Computed values

| formula | symmetry | case | expt. | functional | remark | result |
|---|---|---|---|---|---|---|
| NbC | P-6m2, no. 187 | - | - | hybrid DFT (HSE06) | - | density of states within about 0.2 eV of the Fermi energy 0.651 states/eV per atom; mean Fermi speed 4.337 10⁵ m/s |
| Ga3AlP2As2 | R3m | +3% biaxial strain in the (11-20) plane, other dimensions held | - | DFT (PBEsol) | - | strain energy 21.26 meV atom⁻¹; direction-averaged in-plane stress σip (positive for tension) 4.965 GPa |
| ilmenite NiTiO3 | R-3, no. 148 | uniaxial ε_[0001] = -1.5%, ε⊥ = 0 | unstrained NiTiO3 (trigonal, R-3): ordered moment = 2.2 μB (for Ni, 4.2 K) | rVV10+U+SOC | not the ground state | maximum local spin moment 1.762 μB; largest absolute orbital contribution to an atom's magnetic moment 0.141 μB |
| CoAuP | P4/nmm, no. 129 | - | - | N12 | doubtful: it relaxed to a cell whose proportions differ from the given one's by over 8% | volume 13.3 Å^3/atom |
| Ba2SrB2O6 | R-3m, no. 166 | - | - | PET-OMAD-S (machine-learned potential) | - | Voigt–Reuss–Hill shear modulus 34.38 GPa; VRH-averaged elastic modulus E 90.26 GPa; elastic constant C11 165.6 GPa; elastic constant C12 86.13 GPa; elastic constant C13 40.82 GPa; elastic constant C33 99.48 GPa |
| SnGePb6 | P3m1, no. 156 | - | - | DFT (r2SCAN) | - | density of states within about 0.2 eV of the Fermi energy 0.241 states/eV per atom |
| Co2FeSn | P4/mmm, no. 123 | - | - | PET-OMat-S (machine-learned potential) | - | ΔEf 0.05 eV/atom |
| Pd7In | Fm-3m, no. 225 | - | - | DFT (r2SCAN) | - | electron-phonon coupling strength λ 0.283; electron mean free path (EMFP) at 300 K 7.245 nm |
| Ca3Zn3BiAs2H3 | R3, no. 146 | - | - | DFT (r2SCAN) | - | ΔEf -0.69 eV/atom |
| W2VSi2Ge | Cmmm, no. 65 | - | - | DFT (PBEsol) | - | density of states within about 0.2 eV of the Fermi energy 0.671 states/eV per atom; orientationally averaged unscreened plasma frequency 6.467 eV; orientation-averaged ρλ product 7.376 10⁻¹⁶ Ω m² |
| BiTeF | P63mc, no. 186 | - | - | SOGGA | - | static dielectric constant 30.1 |
| CaYCuS3 | C2/m, no. 12 | - | - | SevenNet-l3i5 (machine-learned potential) | - | Voigt–Reuss–Hill shear modulus 31.28 GPa; VRH-averaged elastic modulus E 79.54 GPa; ν (Hill average) 0.271; polycrystalline longitudinal elastic wave velocity vl 5.142 km s⁻¹; S-wave velocity of the polycrystalline material 2.880 km s⁻¹; Debye temperature (elastic) 344.9 K |
| Al6P5As | P3m1, no. 156 | - | - | DFT (PBEsol) | - | volume 20.9 Å^3/atom |
| Li2Ca2SbBi | P-6m2, no. 187 | - | - | optB88-vdW | - | elastic constant C33 48.96 GPa; elastic constant C44 31.83 GPa; ν (Hill average) 0.177; polycrystalline longitudinal elastic wave velocity vl 4.047 km s⁻¹; S-wave velocity of the polycrystalline material 2.535 km s⁻¹; Debye temperature (elastic) 283.2 K |
| ScZrTi2As2 | I4mm, no. 107 | - | - | DFT (r2SCAN) | without LO-TO splitting | maximum zone-center phonon frequency (no LO-TO splitting) 340 cm⁻¹ |
| GdAgO | P4/nmm, no. 129 | - | - | DFT (r2SCAN) | - | softest optical mode frequency at q = 0 (negative if unstable) 43.21 cm⁻¹ |